We ran PET-OMat-S (machine-learned potential) on a (100) slab of YTiSi (P4/nmm) (6.1 Å thick film) and found that its surface energy γ is 1.54 J m⁻².
When WSeTe (P63mc) is calculated with PBE, the calculated minimum vertical band gap is 1.195 eV.
When Y substituting for Ba in ThCr2Si2-type BaPd2As2 (I4/mmm) (1 in 5) is calculated with r2SCAN, the lattice parameter a is 4.486 angstrom, the lattice parameter c is 10.28 angstrom, the mean dopant-site bond length (CN = 18) is 3.387 angstrom and the relative variation of the volume per atom is -2.842 %.
We ran PBEsol+D3(BJ)-ATM on RuRh3 (Pm-3m) and found that its volume is 13.2 Å³/atom.